tetragonal Lu2Si3N4O3 (P-42_1m) / AM05 / hole eff. mass (directional harmonic avg.): 1.605 m₀
orthorhombic Hf3SnO8 (C222) / LAK (remark: doubtful) / hole eff. mass (directional harmonic avg.): 3.043 m₀
cubic CdSc2O4 (Fd-3m) / SCAN (remark: doubtful) / hole eff. mass (directional harmonic avg.): 0.937 m₀
trigonal CaTiO2S (P3m1) / r²SCAN / hole eff. mass (directional harmonic avg.): 0.815 m₀
rhombohedral ordered Ge0.5Si2.5N4 (R-3m), under 3 GPa / PBEsol (remark: doubtful) / hole eff. mass (directional harmonic avg.): 1.037 m₀
Cd3ZnSe3Te (P3m1) / PBEsol / hole eff. mass (directional harmonic avg.): 0.176 m₀ / G_Hill: 16.60 GPa / Hill-averaged Young's modulus: 44.97 GPa / C11: 74.96 GPa / C12: 42.32 GPa
SnSi2O6 (C2), +2.4% biaxial strain in the (100) plane, other dimensions held / revPBE+D3(BJ) / hole eff. mass (directional harmonic avg.): 3.028 m₀ / E(ε) − E(0): 4.507 meV/atom / mean biaxial stress (tension positive): 2.049 GPa
Cu2InAlO4 (P-3m1), +1.6% biaxial strain in the (0001) plane / PBE (remark: doubtful) / hole eff. mass (directional harmonic avg.): 3.080 m₀
cubic perovskite potassium nickel trifluoride (Pm-3m), uniaxial strain ε = -2.4% along [110] / PBE (remark: doubtful) / hole eff. mass (directional harmonic avg.): 8.595 m₀
spinel tin(IV) nitride, under 6 GPa / r²SCAN (remark: doubtful) / hole eff. mass (directional harmonic avg.): 0.833 m₀
rock salt barium monoxide (Fm-3m), under 1 GPa / revTPSS / hole eff. mass (directional harmonic avg.): 1.022 m₀
rhombohedral KLaO2 (R-3m), (10-10) biaxial strain, ε = +2.4% / TASK / hole eff. mass (directional harmonic avg.): 1.802 m₀
rhombohedral Zr3PtS8 (R-3m), (11-20) biaxial strain, ε = -2% / PBE / hole eff. mass (directional harmonic avg.): 0.577 m₀ / E(ε) − E(0): 4.912 meV/atom / mean biaxial stress (tension positive): -1.690 GPa
rhombohedral ScGaO3 (R3c), uniaxial strain ε = -1% along [0001] / GLLB-SC (remark: doubtful) / hole eff. mass (directional harmonic avg.): 1.021 m₀
wurtzite cadmium telluride (P6_3mc) / PBEsol / hole eff. mass (directional harmonic avg.): 0.166 m₀; vs experimental value: CdTe (F-43m): hole mass = 0.63 m_e
rhombohedral ordered Sc0.625Al0.375N (R-3m) / PBEsol / hole eff. mass (directional harmonic avg.): 0.453 m₀